Calculated properties

## Sc5RhAu4 (1 1 0) (P4/mmm, tetragonal), film thickness 7.0 Å
HSE12s results
remark: doubtful: it includes the strain energy of another functional's geometry
surface formation energy: 1.26 J m⁻²

## YSc4Pd5 (1 1 0) (P4/mmm, tetragonal), film thickness 7.0 Å
hybrid DFT (HSE06) results
calculated band gap: 0.00 eV